First-principles data

[DFT (r2SCAN)] scandium trialuminide (Pm-3m), L12 structure, equal triaxial tension (remark: not checked against measurements; in r2SCAN an instability sets in before the peak): first-peak true stress of the perfect crystal under hydrostatic tensile loading = 15.5 GPa, nominal mean linear strain at the stress peak = 14 %, σ_ideal/(3B) = 0.055